Simulation summary

r²SCAN run on Ge5SnN8 (Pm) finished: electron effective mass m* = 0.23 m_e
GGA-PBEsol run on CoNi2Cu2 (R-3m), -1.5% biaxial strain in the (0001) plane finished: lattice strain Δd/d0 of the (0001) planes = 0.953 %
DFT-LDA run on ZrFe2SrO6 (R32) finished: magnetic moment = 0.00 μB per atom
PET-OMat-S (machine-learned potential) run on Mg3FeB8 (Cmmm), +1% biaxial strain in the (001) plane finished: volume = 9.1 Å3/atom
MACE-MPA-0 (machine-learned potential) run on Ba3Zr2O7 (I4/mmm) finished: volume = 16.7 Å3/atom
DFT-LDA run on HfZrSO (P3m1) finished: heat of formation = -2.27 eV per atom
PBE0 run on CdCaSi2O6 (C2/c) finished: calculated minimum direct energy gap = 6.407 eV
DFT-LDA run on Fe3PdPt3 (R3), at the lattice parameters of Co3PdFe3 finished: calculated energy band gap = 0.00 eV
PET-MAD-S 1.6 (machine-learned potential) run on WZrC2 (Pmm2) (remark: without LO-TO splitting) finished: highest optical phonon frequency at Γ = 641 cm^-1
GGA-PBE run on ZrBa2Te4 (I4/mmm) finished: volume = 39.2 Å3/atom
MACE-MPA-0 (machine-learned potential) run on Al3NP2 (C222), +2% uniaxial strain along [100], other dimensions held finished: energy difference ΔE with respect to the unstrained lattice = 2.690 meV atom⁻¹, axial stress under uniaxial loading (tensile positive) = 2.586 GPa
PET-OMat-S+D3(BJ) (machine-learned potential) run on B2NP (Amm2) finished: lowest Γ-point phonon frequency excluding acoustic modes (imaginary reported as negative) = -95.37 cm^-1